First-principles data

Within DFT-PBEsol, the In impurity on the (111) surface of Cu (Fm-3m) (unreconstructed, with the B step (close-packed, with a triangular microfacet), on the vicinal (332) surface with terraces 11.7 Å wide, one In per 7.6 Å of step, with In as an adatom on the terrace, in an hcp hollow) (remark: converged only to about 0.04 eV) is found to have a ΔΦ relative to the clean surface of -0.40 eV.